{"compound": "NpInCsSe₃", "space_group": "P2₁/m", "method": "r2SCAN+rVV10", "formation energy [eV atom⁻¹]": -1.38}
{"compound": "NbZrHf₆", "space_group": "Amm2", "method": "r2SCAN", "formation energy [eV atom⁻¹]": 0.08}
{"compound": "Mo₂MnO₈", "space_group": "P1̄", "method": "r2SCAN+U+rVV10", "formation energy [eV atom⁻¹]": -1.81}
{"compound": "TaMnP", "space_group": "P-62m", "method": "r2SCAN", "formation energy [eV atom⁻¹]": -0.75}
{"compound": "Ru₂LaAs₂", "space_group": "P4/nmm", "method": "r2SCAN", "formation energy [eV atom⁻¹]": -0.81}
{"compound": "Na2PuBr6", "space_group": "Pnnm", "method": "r2SCAN+rVV10", "formation energy [eV atom⁻¹]": -1.68}
{"compound": "Al₃Au₄Ca₂Ge", "space_group": "P4̄m2", "method": "r2SCAN", "formation energy [eV atom⁻¹]": -0.62}
{"compound": "NpTe₂I₂", "space_group": "C2/m", "method": "r2SCAN+rVV10", "formation energy [eV atom⁻¹]": -0.91}
{"compound": "Al₉Pd₃Ca₂", "space_group": "C2/c", "method": "r2SCAN", "formation energy [eV atom⁻¹]": -0.66}
{"compound": "Pd3ZnB", "space_group": "Cc", "method": "r2SCAN", "formation energy [eV atom⁻¹]": -0.35}
{"compound": "AmOS", "space_group": "Cmce", "method": "r2SCAN", "formation energy [eV atom⁻¹]": -2.44}
{"compound": "C10H9N3O4", "space_group": "P-1", "method": "r2SCAN+rVV10", "formation energy [eV atom⁻¹]": -0.13}
{"compound": "Zn₂BiTlCl₈", "space_group": "R3̄", "method": "r2SCAN+rVV10", "formation energy [eV atom⁻¹]": -1.30}
{"compound": "NbCdO₃F", "space_group": "P2₁/m", "method": "r2SCAN", "formation energy [eV atom⁻¹]": -2.56}
{"compound": "C5H9Br3O2", "space_group": "P21/m", "method": "r2SCAN+rVV10", "formation energy [eV atom⁻¹]": -0.24}
{"compound": "Zn₂Ca₂LiP₃", "space_group": "P6₃/mmc", "method": "r2SCAN", "formation energy [eV atom⁻¹]": -0.96}